freestanding (100)-oriented HfO$_2$ thin film 6 cation layers thick, cut from the ferroelectric orthorhombic Pca2_1 phase, polar axis c, 1×2 cell, bare, doped with 2 Sc for Hf and 1 O vacancy per 51 Å² cell, dopants in the second cation layer by PBEsol on r²SCAN+rVV10 geometries (remark: the same calculation in r2SCAN+rVV10 missed its lab check; the doped film is only metastable with the dopants in the middle; includes a rearrangement of a face with the dopants in the middle) => E$_{seg}$ relative to the middle of the film (negative means favorable) -0.133 eV per Sc